Relaxed structures from a DFT study of an ordered alloy with Ge on 1 of 8 In sites in InP (F-43m); neutral In7GeP8 cell of symmetry F-43m, in shear on (111) along [11-2]

They can include metastable forms, forms that only their symmetry keeps from distorting, and reference structures, such as a clean host or a free molecule. Many lattices were held, and may come from another functional.

The crystal with its guest (In7GeP8), relaxed in r2SCAN with the lattice free:
{"group": "R3m", "cell": {"a": 8.318, "c": 20.374}, "sites": [["Ge", "3a", 0, 0, 0], ["In", "3a", 0, 0, 0.5], ["In", "9b", 0.0005, 0.5002, 0.4999], ["In", "9b", 0.1669, 0.3338, 0.3334], ["P", "3a", 0, 0, 0.375], ["P", "3a", 0, 0, 0.879], ["P", "9b", 0.1667, 0.3335, 0.2083], ["P", "9b", 0.172, 0.3439, 0.707]]}

The crystal with its guest (In7GeP8), relaxed in r2SCAN with its shear strain held at 1.4% and its other strains free:
{"group": "Cm", "cell": {"a": 14.343, "b": 8.329, "c": 8.369, "beta": 125.52}, "sites": [["Ge", "2a", 0.4997, 0.5, 0.9994], ["In", "2a", 0.0003, 0.5, 0.0002], ["In", "2a", 0.4991, 0.5, 0.4989], ["In", "2a", 0.4999, 0, 0.4998], ["In", "4b", 0.2498, 0.2502, 0.4994], ["In", "4b", 0.2498, 0.2501, 0.9998], ["P", "2a", 0.3754, 0, 0.6257], ["P", "2a", 0.3755, 0, 0.1258], ["P", "2a", 0.379, 0.5, 0.6368], ["P", "2a", 0.3792, 0.5, 0.1215], ["P", "4b", 0.1212, 0.2418, 0.1215], ["P", "4b", 0.1251, 0.2499, 0.6253]]}

The crystal with its guest (In7GeP8), relaxed in r2SCAN with its shear strain held at 3.5% and its other strains free:
{"group": "Cm", "cell": {"a": 14.255, "b": 8.35, "c": 8.446, "beta": 125.99}, "sites": [["Ge", "2a", 0.4991, 0.5, 0.9986], ["In", "2a", 0.0004, 0.5, 0.0002], ["In", "2a", 0.4982, 0.5, 0.4978], ["In", "2a", 0.4998, 0, 0.4997], ["In", "4b", 0.2496, 0.2498, 0.9991], ["In", "4b", 0.2496, 0.25, 0.4993], ["P", "2a", 0.376, 0, 0.6265], ["P", "2a", 0.3761, 0, 0.1265], ["P", "2a", 0.3791, 0.5, 0.6368], ["P", "2a", 0.3795, 0.5, 0.1219], ["P", "4b", 0.1216, 0.2413, 0.122], ["P", "4b", 0.1252, 0.2496, 0.6255]]}

The crystal with its guest (In7GeP8), relaxed in r2SCAN with its shear strain held at 7% and its other strains free:
{"group": "Cm", "cell": {"a": 14.121, "b": 8.377, "c": 8.577, "beta": 126.83}, "sites": [["Ge", "2a", 0.4974, 0.5, 0.9967], ["In", "2a", 0.0001, 0.5, 0.4999], ["In", "2a", 0.0005, 0.5, 0.0002], ["In", "2a", 0.4962, 0.5, 0.4957], ["In", "4b", 0.2491, 0.2491, 0.9981], ["In", "4b", 0.2492, 0.2494, 0.499], ["P", "2a", 0.3773, 0, 0.6281], ["P", "2a", 0.3774, 0, 0.1281], ["P", "2a", 0.3793, 0.5, 0.6365], ["P", "2a", 0.3799, 0.5, 0.1228], ["P", "4b", 0.122, 0.2401, 0.1228], ["P", "4b", 0.1256, 0.2488, 0.6262]]}

The crystal with its guest (In7GeP8), relaxed in r2SCAN with its shear strain held at 10.5% and its other strains free:
{"group": "Cm", "cell": {"a": 14.019, "b": 8.385, "c": 8.715, "beta": 127.84}, "sites": [["Ge", "2a", 0.4939, 0.5, 0.9937], ["In", "2a", 0.0005, 0.5, 0.0002], ["In", "2a", 0.001, 0.5, 0.5007], ["In", "2a", 0.4938, 0.5, 0.4932], ["In", "4b", 0.2485, 0.2481, 0.9973], ["In", "4b", 0.2487, 0.2484, 0.4986], ["P", "2a", 0.3793, 0, 0.6298], ["P", "2a", 0.3794, 0, 0.1303], ["P", "2a", 0.3798, 0.5, 0.636], ["P", "2a", 0.3801, 0.5, 0.1243], ["P", "4b", 0.1223, 0.2379, 0.123], ["P", "4b", 0.1266, 0.2477, 0.6271]]}

The crystal with its guest (In7GeP8), relaxed in r2SCAN with its shear strain held at 14% and its other strains free:
{"group": "Cm", "cell": {"a": 13.92, "b": 8.4, "c": 8.847, "beta": 128.9}, "sites": [["Ge", "2a", 0.4906, 0.5, 0.9909], ["In", "2a", 0.0001, 0.5, 0.9996], ["In", "2a", 0.0023, 0.5, 0.5018], ["In", "2a", 0.4914, 0.5, 0.4909], ["In", "4b", 0.2478, 0.247, 0.9964], ["In", "4b", 0.2482, 0.2474, 0.4983], ["P", "2a", 0.3803, 0.5, 0.1251], ["P", "2a", 0.3806, 0.5, 0.6366], ["P", "2a", 0.3814, 0, 0.1325], ["P", "2a", 0.3814, 0, 0.6313], ["P", "4b", 0.1224, 0.2361, 0.123], ["P", "4b", 0.1277, 0.2465, 0.6279]]}

The crystal with its guest (In7GeP8), relaxed in r2SCAN with its shear strain held at 17.5% and its other strains free:
{"group": "Cm", "cell": {"a": 13.817, "b": 8.423, "c": 8.972, "beta": 129.97}, "sites": [["Ge", "2a", 0.4879, 0.5, 0.9885], ["In", "2a", 0.0032, 0.5, 0.5027], ["In", "2a", 0.4891, 0.5, 0.4885], ["In", "2a", 0.4998, 0, 0.9993], ["In", "4b", 0.247, 0.2461, 0.9955], ["In", "4b", 0.2476, 0.2466, 0.498], ["P", "2a", 0.3804, 0.5, 0.125], ["P", "2a", 0.3811, 0.5, 0.6373], ["P", "2a", 0.3833, 0, 0.1345], ["P", "2a", 0.3834, 0, 0.6331], ["P", "4b", 0.1227, 0.2347, 0.1233], ["P", "4b", 0.1285, 0.2455, 0.6287]]}

The crystal with its guest (In7GeP8), relaxed in r2SCAN with its shear strain held at 21% and its other strains free:
{"group": "Cm", "cell": {"a": 13.717, "b": 8.453, "c": 9.093, "beta": 131.07}, "sites": [["Ge", "2a", 0.4861, 0.5, 0.9867], ["In", "2a", 0.0038, 0.5, 0.5032], ["In", "2a", 0.4869, 0.5, 0.4864], ["In", "2a", 0.4993, 0, 0.9989], ["In", "4b", 0.2462, 0.2453, 0.9945], ["In", "4b", 0.2469, 0.2458, 0.4977], ["P", "2a", 0.3805, 0.5, 0.1245], ["P", "2a", 0.3814, 0.5, 0.6382], ["P", "2a", 0.3852, 0, 0.1362], ["P", "2a", 0.3854, 0, 0.6349], ["P", "4b", 0.1233, 0.2337, 0.1238], ["P", "4b", 0.1293, 0.2448, 0.6294]]}

The crystal with its guest (In7GeP8), relaxed in r2SCAN with its shear strain held at 24.5% and its other strains free:
{"group": "Cm", "cell": {"a": 13.621, "b": 8.488, "c": 9.211, "beta": 132.2}, "sites": [["Ge", "2a", 0.4851, 0.5, 0.9854], ["In", "2a", 0.0042, 0.5, 0.5038], ["In", "2a", 0.4842, 0.5, 0.4837], ["In", "2a", 0.4991, 0, 0.9989], ["In", "4b", 0.2454, 0.2446, 0.9934], ["In", "4b", 0.2461, 0.245, 0.4975], ["P", "2a", 0.3805, 0.5, 0.1233], ["P", "2a", 0.3814, 0.5, 0.639], ["P", "2a", 0.3871, 0, 0.138], ["P", "2a", 0.3874, 0, 0.6372], ["P", "4b", 0.1243, 0.233, 0.1247], ["P", "4b", 0.1296, 0.244, 0.6298]]}

The crystal with its guest (In7GeP8), relaxed in r2SCAN with its shear strain held at 28% and its other strains free:
{"group": "Cm", "cell": {"a": 13.535, "b": 8.523, "c": 9.328, "beta": 133.35}, "sites": [["Ge", "2a", 0.4844, 0.5, 0.9846], ["In", "2a", 0.0042, 0.5, 0.5039], ["In", "2a", 0.4811, 0.5, 0.4806], ["In", "2a", 0.4991, 0, 0.9991], ["In", "4b", 0.2446, 0.2439, 0.9922], ["In", "4b", 0.2451, 0.2441, 0.4972], ["P", "2a", 0.3805, 0.5, 0.122], ["P", "2a", 0.3813, 0.5, 0.64], ["P", "2a", 0.3893, 0, 0.1398], ["P", "2a", 0.3897, 0, 0.6396], ["P", "4b", 0.1258, 0.2324, 0.126], ["P", "4b", 0.1297, 0.2432, 0.6298]]}

The crystal with its guest (In7GeP8), relaxed in r2SCAN with its shear strain held at 31.5% and its other strains free:
{"group": "Cm", "cell": {"a": 13.455, "b": 8.555, "c": 9.445, "beta": 134.52}, "sites": [["Ge", "2a", 0.4843, 0.5, 0.9843], ["In", "2a", 0.0036, 0.5, 0.5035], ["In", "2a", 0.4776, 0.5, 0.4775], ["In", "2a", 0.4994, 0, 0.9995], ["In", "4b", 0.2437, 0.2433, 0.9907], ["In", "4b", 0.2439, 0.2434, 0.4969], ["P", "2a", 0.3808, 0.5, 0.1204], ["P", "2a", 0.3811, 0.5, 0.6416], ["P", "2a", 0.3917, 0, 0.1414], ["P", "2a", 0.3919, 0, 0.6423], ["P", "4b", 0.1277, 0.2322, 0.1279], ["P", "4b", 0.1294, 0.2426, 0.6294]]}

The crystal with its guest (In7GeP8), relaxed in r2SCAN with its shear strain held at 35% and its other strains free:
{"group": "Cm", "cell": {"a": 13.372, "b": 8.571, "c": 9.359, "beta": 134.31}, "sites": [["Ge", "2a", 0.4997, 0.5, 0.0134], ["In", "2a", 0.0001, 0.5, 0.002], ["In", "2a", 0.0002, 0.5, 0.5251], ["In", "2a", 0.0003, 0, 0.5004], ["In", "4b", 0.246, 0.2562, 0.5035], ["In", "4b", 0.2541, 0.2435, 0.0121], ["P", "2a", 0.237, 0, 0.3537], ["P", "2a", 0.2489, 0.5, 0.3555], ["P", "2a", 0.2513, 0, 0.8582], ["P", "2a", 0.2627, 0.5, 0.8803], ["P", "4b", 0.4998, 0.2672, 0.8689], ["P", "4b", 0.5, 0.2429, 0.3712]]}

The crystal with its guest (In7GeP8), relaxed in r2SCAN with its shear strain held at 42% and its other strains free:
{"group": "Cm", "cell": {"a": 13.197, "b": 8.578, "c": 8.902, "beta": 131.91}, "sites": [["Ge", "2a", 0.4985, 0.5, 0.0052], ["In", "2a", 0, 0.5, 0.0001], ["In", "2a", 0.0006, 0, 0.5155], ["In", "2a", 0.0027, 0.5, 0.5366], ["In", "4b", 0.2419, 0.2545, 0.5017], ["In", "4b", 0.2585, 0.2435, 0.0219], ["P", "2a", 0.2301, 0, 0.3385], ["P", "2a", 0.2446, 0.5, 0.3473], ["P", "2a", 0.2548, 0, 0.8588], ["P", "2a", 0.2692, 0.5, 0.8842], ["P", "4b", 0.0003, 0.256, 0.377], ["P", "4b", 0.4989, 0.2667, 0.8562]]}

The crystal with its guest (In7GeP8), relaxed in r2SCAN with its shear strain held at 38.5% and its other strains free:
{"group": "Cm", "cell": {"a": 13.278, "b": 8.584, "c": 9.125, "beta": 133.12}, "sites": [["Ge", "2a", 0.4996, 0.5, 0.0106], ["In", "2a", 0.0007, 0, 0.5066], ["In", "2a", 0.0008, 0.5, 0.5293], ["In", "2a", 0.4997, 0, 0.0015], ["In", "4b", 0.2444, 0.256, 0.5029], ["In", "4b", 0.2559, 0.2438, 0.0161], ["P", "2a", 0.2341, 0, 0.3481], ["P", "2a", 0.2472, 0.5, 0.3513], ["P", "2a", 0.2525, 0, 0.8585], ["P", "2a", 0.2656, 0.5, 0.8818], ["P", "4b", 0.0001, 0.2567, 0.3733], ["P", "4b", 0.4994, 0.2669, 0.8639]]}

The crystal with its guest (In7GeP8), relaxed in PBEsol with the lattice free:
{"group": "F-43m", "cell": {"a": 11.708}, "sites": [["Ge", "4a", 0, 0, 0], ["In", "4b", 0, 0, 0.5], ["In", "24g", 0.0004, 0.25, 0.75], ["P", "16e", 0.1209, 0.1209, 0.8791], ["P", "16e", 0.1249, 0.1249, 0.3751]]}

The crystal with its guest (In7GeP8), relaxed in PBEsol with its shear strain held at 1.4% and its other strains free:
{"group": "Cm", "cell": {"a": 14.276, "b": 8.292, "c": 8.33, "beta": 125.53}, "sites": [["Ge", "2a", 0.4997, 0.5, 0.9994], ["In", "2a", 0.0005, 0.5, 0.0003], ["In", "2a", 0.499, 0.5, 0.4988], ["In", "2a", 0.4999, 0, 0.4998], ["In", "4b", 0.2498, 0.2502, 0.4994], ["In", "4b", 0.2498, 0.2501, 0.9998], ["P", "2a", 0.3754, 0, 0.6257], ["P", "2a", 0.3755, 0, 0.1258], ["P", "2a", 0.3791, 0.5, 0.6372], ["P", "2a", 0.3793, 0.5, 0.1213], ["P", "4b", 0.1212, 0.2416, 0.1214], ["P", "4b", 0.1251, 0.2499, 0.6253]]}

The crystal with its guest (In7GeP8), relaxed in PBEsol with its shear strain held at 3.5% and its other strains free:
{"group": "Cm", "cell": {"a": 14.187, "b": 8.312, "c": 8.406, "beta": 125.98}, "sites": [["Ge", "2a", 0.499, 0.5, 0.9985], ["In", "2a", 0.0005, 0.5, 0.0002], ["In", "2a", 0.498, 0.5, 0.4977], ["In", "2a", 0.4999, 0, 0.4997], ["In", "4b", 0.2496, 0.25, 0.4992], ["In", "4b", 0.2496, 0.2498, 0.9991], ["P", "2a", 0.376, 0, 0.6265], ["P", "2a", 0.3761, 0, 0.1266], ["P", "2a", 0.3793, 0.5, 0.6373], ["P", "2a", 0.3795, 0.5, 0.1218], ["P", "4b", 0.1215, 0.2412, 0.122], ["P", "4b", 0.1252, 0.2495, 0.6255]]}

The crystal with its guest (In7GeP8), relaxed in PBEsol with its shear strain held at 7% and its other strains free:
{"group": "Cm", "cell": {"a": 14.052, "b": 8.34, "c": 8.535, "beta": 126.84}, "sites": [["Ge", "2a", 0.4976, 0.5, 0.997], ["In", "2a", 0.0009, 0.5, 0.0004], ["In", "2a", 0.4958, 0.5, 0.4953], ["In", "2a", 0.5, 0, 0.4997], ["In", "4b", 0.2491, 0.249, 0.9978], ["In", "4b", 0.2491, 0.2493, 0.4991], ["P", "2a", 0.3774, 0, 0.6283], ["P", "2a", 0.3775, 0, 0.1281], ["P", "2a", 0.3795, 0.5, 0.6375], ["P", "2a", 0.3798, 0.5, 0.1222], ["P", "4b", 0.1222, 0.2401, 0.1229], ["P", "4b", 0.1254, 0.2486, 0.6259]]}

The crystal with its guest (In7GeP8), relaxed in PBEsol with its shear strain held at 10.5% and its other strains free:
{"group": "Cm", "cell": {"a": 13.943, "b": 8.353, "c": 8.668, "beta": 127.83}, "sites": [["Ge", "2a", 0.495, 0.5, 0.9947], ["In", "2a", 0.0006, 0.5, 0.5002], ["In", "2a", 0.0011, 0.5, 0.0006], ["In", "2a", 0.493, 0.5, 0.4925], ["In", "4b", 0.2484, 0.2481, 0.9966], ["In", "4b", 0.2486, 0.2484, 0.499], ["P", "2a", 0.3794, 0, 0.6302], ["P", "2a", 0.3795, 0, 0.13], ["P", "2a", 0.3799, 0.5, 0.6378], ["P", "2a", 0.3801, 0.5, 0.1229], ["P", "4b", 0.1229, 0.2383, 0.1236], ["P", "4b", 0.1259, 0.2475, 0.6264]]}

The crystal with its guest (In7GeP8), relaxed in PBEsol with its shear strain held at 14% and its other strains free:
{"group": "Cm", "cell": {"a": 13.851, "b": 8.364, "c": 8.802, "beta": 128.92}, "sites": [["Ge", "2a", 0.4918, 0.5, 0.992], ["In", "2a", 0.0007, 0.5, 0.0003], ["In", "2a", 0.0016, 0.5, 0.5011], ["In", "2a", 0.4904, 0.5, 0.4899], ["In", "4b", 0.2476, 0.2469, 0.9956], ["In", "4b", 0.248, 0.2473, 0.4987], ["P", "2a", 0.3802, 0.5, 0.1235], ["P", "2a", 0.3807, 0.5, 0.6383], ["P", "2a", 0.3816, 0, 0.1323], ["P", "2a", 0.3816, 0, 0.6319], ["P", "4b", 0.1233, 0.2366, 0.1238], ["P", "4b", 0.1269, 0.2463, 0.6272]]}

The crystal with its guest (In7GeP8), relaxed in PBEsol with its shear strain held at 17.5% and its other strains free:
{"group": "Cm", "cell": {"a": 13.745, "b": 8.387, "c": 8.925, "beta": 129.98}, "sites": [["Ge", "2a", 0.4892, 0.5, 0.9896], ["In", "2a", 0.0003, 0.5, 0.9999], ["In", "2a", 0.0027, 0.5, 0.5022], ["In", "2a", 0.4878, 0.5, 0.4872], ["In", "4b", 0.2467, 0.2459, 0.9947], ["In", "4b", 0.2474, 0.2463, 0.4984], ["P", "2a", 0.3802, 0.5, 0.1233], ["P", "2a", 0.3811, 0.5, 0.6388], ["P", "2a", 0.3836, 0, 0.1346], ["P", "2a", 0.3839, 0, 0.6338], ["P", "4b", 0.1237, 0.2352, 0.1243], ["P", "4b", 0.1278, 0.2451, 0.628]]}

The crystal with its guest (In7GeP8), relaxed in PBEsol with its shear strain held at 21% and its other strains free:
{"group": "Cm", "cell": {"a": 13.646, "b": 8.414, "c": 9.045, "beta": 131.09}, "sites": [["Ge", "2a", 0.4873, 0.5, 0.9877], ["In", "2a", 0.0034, 0.5, 0.503], ["In", "2a", 0.4855, 0.5, 0.4849], ["In", "2a", 0.4996, 0, 0.9993], ["In", "4b", 0.2459, 0.2451, 0.9938], ["In", "4b", 0.2467, 0.2456, 0.4979], ["P", "2a", 0.3803, 0.5, 0.1229], ["P", "2a", 0.3814, 0.5, 0.6395], ["P", "2a", 0.3856, 0, 0.1365], ["P", "2a", 0.3859, 0, 0.6356], ["P", "4b", 0.1243, 0.2343, 0.1248], ["P", "4b", 0.1286, 0.2442, 0.6287]]}

The crystal with its guest (In7GeP8), relaxed in PBEsol with its shear strain held at 24.5% and its other strains free:
{"group": "Cm", "cell": {"a": 13.547, "b": 8.448, "c": 9.16, "beta": 132.21}, "sites": [["Ge", "2a", 0.4857, 0.5, 0.9861], ["In", "2a", 0.0039, 0.5, 0.5035], ["In", "2a", 0.4831, 0.5, 0.4826], ["In", "2a", 0.4992, 0, 0.999], ["In", "4b", 0.245, 0.2443, 0.9929], ["In", "4b", 0.2458, 0.2447, 0.4973], ["P", "2a", 0.3804, 0.5, 0.1222], ["P", "2a", 0.3815, 0.5, 0.6403], ["P", "2a", 0.3877, 0, 0.1386], ["P", "2a", 0.3881, 0, 0.6377], ["P", "4b", 0.1251, 0.2336, 0.1256], ["P", "4b", 0.1293, 0.2435, 0.6293]]}

The crystal with its guest (In7GeP8), relaxed in PBEsol with its shear strain held at 28% and its other strains free:
{"group": "Cm", "cell": {"a": 13.457, "b": 8.48, "c": 9.276, "beta": 133.37}, "sites": [["Ge", "2a", 0.4845, 0.5, 0.9848], ["In", "2a", 0.0041, 0.5, 0.5038], ["In", "2a", 0.4804, 0.5, 0.48], ["In", "2a", 0.4991, 0, 0.999], ["In", "4b", 0.2441, 0.2435, 0.9918], ["In", "4b", 0.2447, 0.2438, 0.4966], ["P", "2a", 0.3805, 0.5, 0.1211], ["P", "2a", 0.3813, 0.5, 0.641], ["P", "2a", 0.3901, 0, 0.1408], ["P", "2a", 0.3904, 0, 0.6401], ["P", "4b", 0.1263, 0.233, 0.1266], ["P", "4b", 0.1298, 0.2427, 0.6298]]}

The crystal with its guest (In7GeP8), relaxed in PBEsol with its shear strain held at 35% and its other strains free:
{"group": "Cm", "cell": {"a": 13.295, "b": 8.518, "c": 9.301, "beta": 134.31}, "sites": [["Ge", "2a", 0.4997, 0.5, 0.0128], ["In", "2a", 0, 0.5, 0.0023], ["In", "2a", 0.0002, 0.5, 0.527], ["In", "2a", 0.0002, 0, 0.5013], ["In", "4b", 0.246, 0.2565, 0.5044], ["In", "4b", 0.2541, 0.2434, 0.0129], ["P", "2a", 0.2362, 0, 0.3523], ["P", "2a", 0.249, 0.5, 0.3545], ["P", "2a", 0.251, 0, 0.8568], ["P", "2a", 0.2636, 0.5, 0.8804], ["P", "4b", 0.0001, 0.2577, 0.3714], ["P", "4b", 0.4998, 0.2666, 0.8676]]}

The crystal with its guest (In7GeP8), relaxed in PBEsol with its shear strain held at 38.5% and its other strains free:
{"group": "Cm", "cell": {"a": 13.177, "b": 8.518, "c": 9.055, "beta": 133.06}, "sites": [["Ge", "2a", 0.4977, 0.5, 0.9995], ["In", "2a", 0.001, 0, 0.5248], ["In", "2a", 0.0043, 0.5, 0.5443], ["In", "2a", 0.4991, 0, 0.987], ["In", "4b", 0.2374, 0.2543, 0.4946], ["In", "4b", 0.2626, 0.2429, 0.0265], ["P", "2a", 0.2294, 0, 0.336], ["P", "2a", 0.2411, 0.5, 0.3432], ["P", "2a", 0.258, 0, 0.864], ["P", "2a", 0.2708, 0.5, 0.8888], ["P", "4b", 0.0011, 0.2552, 0.3865], ["P", "4b", 0.4982, 0.2681, 0.8485]]}

The crystal with its guest (In7GeP8), relaxed in PBEsol with its shear strain held at 31.5% and its other strains free:
{"group": "Cm", "cell": {"a": 13.38, "b": 8.504, "c": 9.393, "beta": 134.52}, "sites": [["Ge", "2a", 0.4854, 0.5, 0.9855], ["In", "2a", 0.0021, 0.5, 0.5023], ["In", "2a", 0.4771, 0.5, 0.4767], ["In", "2a", 0.4986, 0, 0.9984], ["In", "4b", 0.243, 0.2436, 0.4961], ["In", "4b", 0.2431, 0.243, 0.99], ["P", "2a", 0.3813, 0.5, 0.1197], ["P", "2a", 0.3821, 0.5, 0.6436], ["P", "2a", 0.392, 0, 0.6423], ["P", "2a", 0.3929, 0, 0.1428], ["P", "4b", 0.1288, 0.233, 0.1289], ["P", "4b", 0.1294, 0.2424, 0.6295]]}

The crystal with its guest (In7GeP8), relaxed in RPBE with the lattice free:
{"group": "F-43m", "cell": {"a": 11.99}, "sites": [["Ge", "4a", 0, 0, 0], ["In", "4b", 0, 0, 0.5], ["In", "24g", 0.0001, 0.25, 0.25], ["P", "16e", 0.1212, 0.1212, 0.1212], ["P", "16e", 0.1249, 0.1249, 0.6249]]}

The crystal with its guest (In7GeP8), relaxed in RPBE with its shear strain held at 1.4% and its other strains free:
{"group": "Cm", "cell": {"a": 14.619, "b": 8.492, "c": 8.53, "beta": 125.52}, "sites": [["Ge", "2a", 0.4998, 0.5, 0.9996], ["In", "2a", 0.0001, 0.5, 0], ["In", "2a", 0.4994, 0.5, 0.4993], ["In", "2a", 0.4999, 0, 0.4998], ["In", "4b", 0.2498, 0.25, 0.4997], ["In", "4b", 0.2499, 0.25, 0.9997], ["P", "2a", 0.3754, 0, 0.6255], ["P", "2a", 0.3754, 0, 0.1257], ["P", "2a", 0.3787, 0.5, 0.6361], ["P", "2a", 0.3789, 0.5, 0.1217], ["P", "4b", 0.1214, 0.2423, 0.1217], ["P", "4b", 0.125, 0.25, 0.6252]]}

The crystal with its guest (In7GeP8), relaxed in RPBE with its shear strain held at 3.5% and its other strains free:
{"group": "Cm", "cell": {"a": 14.529, "b": 8.509, "c": 8.61, "beta": 125.96}, "sites": [["Ge", "2a", 0.4993, 0.5, 0.9989], ["In", "2a", 0.0001, 0.5, 0.9998], ["In", "2a", 0.4986, 0.5, 0.4983], ["In", "2a", 0.4998, 0, 0.4996], ["In", "4b", 0.2496, 0.2497, 0.9989], ["In", "4b", 0.2496, 0.2499, 0.4995], ["P", "2a", 0.3759, 0, 0.6263], ["P", "2a", 0.3759, 0, 0.1264], ["P", "2a", 0.3789, 0.5, 0.6361], ["P", "2a", 0.3792, 0.5, 0.1221], ["P", "4b", 0.1218, 0.2419, 0.1223], ["P", "4b", 0.1252, 0.2497, 0.6255]]}

The crystal with its guest (In7GeP8), relaxed in RPBE with its shear strain held at 7% and its other strains free:
{"group": "Cm", "cell": {"a": 14.39, "b": 8.539, "c": 8.743, "beta": 126.79}, "sites": [["Ge", "2a", 0.4982, 0.5, 0.9977], ["In", "2a", 0.0002, 0.5, 0.9997], ["In", "2a", 0.4969, 0.5, 0.4965], ["In", "2a", 0.4998, 0, 0.4995], ["In", "4b", 0.2492, 0.2492, 0.9979], ["In", "4b", 0.2492, 0.2495, 0.4993], ["P", "2a", 0.3768, 0, 0.6276], ["P", "2a", 0.377, 0, 0.1276], ["P", "2a", 0.3791, 0.5, 0.6363], ["P", "2a", 0.3796, 0.5, 0.1228], ["P", "4b", 0.1224, 0.241, 0.1231], ["P", "4b", 0.1254, 0.2492, 0.6259]]}

The crystal with its guest (In7GeP8), relaxed in RPBE with its shear strain held at 10.5% and its other strains free:
{"group": "Cm", "cell": {"a": 14.269, "b": 8.561, "c": 8.877, "beta": 127.73}, "sites": [["Ge", "2a", 0.4963, 0.5, 0.9958], ["In", "2a", 0.0001, 0.5, 0.4998], ["In", "2a", 0.0004, 0.5, 0.9999], ["In", "2a", 0.4947, 0.5, 0.4941], ["In", "4b", 0.2487, 0.2486, 0.997], ["In", "4b", 0.2488, 0.2488, 0.4992], ["P", "2a", 0.3783, 0, 0.6292], ["P", "2a", 0.3784, 0, 0.1291], ["P", "2a", 0.3793, 0.5, 0.636], ["P", "2a", 0.3799, 0.5, 0.1234], ["P", "4b", 0.1229, 0.2397, 0.1238], ["P", "4b", 0.1258, 0.2484, 0.6264]]}

The crystal with its guest (In7GeP8), relaxed in RPBE with its shear strain held at 14% and its other strains free:
{"group": "Cm", "cell": {"a": 14.172, "b": 8.579, "c": 9.015, "beta": 128.78}, "sites": [["Ge", "2a", 0.4936, 0.5, 0.9936], ["In", "2a", 0.0003, 0.5, 0.9998], ["In", "2a", 0.0007, 0.5, 0.5003], ["In", "2a", 0.4925, 0.5, 0.492], ["In", "4b", 0.2481, 0.2478, 0.9961], ["In", "4b", 0.2484, 0.2481, 0.4991], ["P", "2a", 0.3799, 0.5, 0.6361], ["P", "2a", 0.38, 0, 0.6307], ["P", "2a", 0.38, 0, 0.1307], ["P", "2a", 0.3802, 0.5, 0.1244], ["P", "4b", 0.1233, 0.238, 0.1241], ["P", "4b", 0.1265, 0.2475, 0.627]]}

The crystal with its guest (In7GeP8), relaxed in RPBE with its shear strain held at 17.5% and its other strains free:
{"group": "Cm", "cell": {"a": 14.075, "b": 8.6, "c": 9.146, "beta": 129.88}, "sites": [["Ge", "2a", 0.4909, 0.5, 0.9913], ["In", "2a", 0.0002, 0.5, 0.9997], ["In", "2a", 0.0016, 0.5, 0.5012], ["In", "2a", 0.49, 0.5, 0.4895], ["In", "4b", 0.2475, 0.2469, 0.9953], ["In", "4b", 0.248, 0.2474, 0.499], ["P", "2a", 0.3802, 0.5, 0.1246], ["P", "2a", 0.3806, 0.5, 0.6369], ["P", "2a", 0.3818, 0, 0.1325], ["P", "2a", 0.3819, 0, 0.6323], ["P", "4b", 0.1237, 0.2366, 0.1243], ["P", "4b", 0.1272, 0.2466, 0.6275]]}

The crystal with its guest (In7GeP8), relaxed in RPBE with its shear strain held at 21% and its other strains free:
{"group": "Cm", "cell": {"a": 13.981, "b": 8.626, "c": 9.273, "beta": 130.99}, "sites": [["Ge", "2a", 0.4888, 0.5, 0.9892], ["In", "2a", 0.0002, 0.5, 0.9999], ["In", "2a", 0.0022, 0.5, 0.5018], ["In", "2a", 0.4874, 0.5, 0.4868], ["In", "4b", 0.2468, 0.2461, 0.9943], ["In", "4b", 0.2474, 0.2465, 0.499], ["P", "2a", 0.3803, 0.5, 0.1241], ["P", "2a", 0.3811, 0.5, 0.6378], ["P", "2a", 0.3837, 0, 0.1342], ["P", "2a", 0.3839, 0, 0.6342], ["P", "4b", 0.1244, 0.2354, 0.1249], ["P", "4b", 0.1277, 0.2457, 0.6279]]}

The crystal with its guest (In7GeP8), relaxed in RPBE with its shear strain held at 24.5% and its other strains free:
{"group": "Cm", "cell": {"a": 13.895, "b": 8.653, "c": 9.398, "beta": 132.14}, "sites": [["Ge", "2a", 0.4873, 0.5, 0.9877], ["In", "2a", 0.0003, 0.5, 0.0001], ["In", "2a", 0.0023, 0.5, 0.502], ["In", "2a", 0.4846, 0.5, 0.4842], ["In", "4b", 0.246, 0.2453, 0.9931], ["In", "4b", 0.2466, 0.2457, 0.4988], ["P", "2a", 0.3805, 0.5, 0.1235], ["P", "2a", 0.3812, 0.5, 0.6386], ["P", "2a", 0.3857, 0, 0.1358], ["P", "2a", 0.3859, 0, 0.6364], ["P", "4b", 0.1255, 0.2345, 0.1259], ["P", "4b", 0.1279, 0.245, 0.6281]]}

The crystal with its guest (In7GeP8), relaxed in RPBE with its shear strain held at 28% and its other strains free:
{"group": "Cm", "cell": {"a": 13.816, "b": 8.68, "c": 9.521, "beta": 133.32}, "sites": [["Ge", "2a", 0.4864, 0.5, 0.9866], ["In", "2a", 0.0003, 0.5, 0.0002], ["In", "2a", 0.002, 0.5, 0.5017], ["In", "2a", 0.4817, 0.5, 0.4815], ["In", "4b", 0.2451, 0.2447, 0.9917], ["In", "4b", 0.2456, 0.2448, 0.4987], ["P", "2a", 0.3808, 0.5, 0.1225], ["P", "2a", 0.3813, 0.5, 0.6398], ["P", "2a", 0.3878, 0, 0.1373], ["P", "2a", 0.3881, 0, 0.6388], ["P", "4b", 0.127, 0.2337, 0.1272], ["P", "4b", 0.1281, 0.2444, 0.6282]]}

The crystal with its guest (In7GeP8), relaxed in RPBE with its shear strain held at 31.5% and its other strains free:
{"group": "Cm", "cell": {"a": 13.739, "b": 8.706, "c": 9.642, "beta": 134.49}, "sites": [["Ge", "2a", 0.4861, 0.5, 0.9863], ["In", "2a", 0.0001, 0.5, 0.0001], ["In", "2a", 0.0011, 0.5, 0.5009], ["In", "2a", 0.4788, 0.5, 0.4788], ["In", "4b", 0.2442, 0.2443, 0.9903], ["In", "4b", 0.2444, 0.2442, 0.4982], ["P", "2a", 0.3815, 0.5, 0.1215], ["P", "2a", 0.3816, 0.5, 0.6417], ["P", "2a", 0.3899, 0, 0.1388], ["P", "2a", 0.3901, 0, 0.6411], ["P", "4b", 0.128, 0.2439, 0.628], ["P", "4b", 0.1288, 0.2334, 0.1289]]}
